Simulation summary

Q: What does r2SCAN give for ordered InTe<sub>0.5</sub>Se<sub>0.5</sub> (No. 8) (remark: doubtful: it includes the strain energy of another functional's geometry)?
A: The total energy with respect to the Cm configuration with 48% unlike-atom pairs is 7.784 meV atom⁻¹.